Computed values

With DFT (r2SCAN), we obtain for tetragonal BeOs$_2$ in I4/mmm a formation enthalpy of -0.12 eV per atom.